{"compound": "Al2B3N5", "space_group": "#160", "method": "DFT-LDA", "remark": "doubtful: it includes the strain energy of another functional's geometry", "formation energy [eV per atom]": -1.4}
{"compound": "ordered Hg0.5Mg0.5Se", "space_group": "#186", "method": "DFT (r2SCAN)", "formation energy [eV per atom]": -0.8}
{"compound": "GeCP2H5I3", "space_group": "#38", "method": "PET-OMAD-S (machine-learned potential)", "remark": "doubtful: it relaxed to a cell whose proportions differ from the given one's by over 8%", "formation energy [eV per atom]": 0.1}
{"compound": "LaBiAl2O6", "space_group": "P-3m1", "method": "DFT (r2SCAN)", "formation energy [eV per atom]": -2.7}
{"compound": "InVO2S2", "space_group": "#65", "method": "AM05", "remark": "doubtful: it includes the strain energy of another functional's geometry", "formation energy [eV per atom]": -1.1}
{"compound": "Au2In", "space_group": "P63/mmc", "method": "DFT (PBE)", "remark": "doubtful: it includes the strain energy of another functional's geometry", "formation energy [eV per atom]": -0.1}
{"compound": "SnP", "space_group": "#194", "system": "initialized in the wurtzite phase", "method": "DFT (PBE)", "formation energy [eV per atom]": 0.0}
{"compound": "ordered Ba0.5Ca0.5ZrO3", "space_group": "#123", "method": "DFT (r2SCAN)", "formation energy [eV per atom]": -3.5}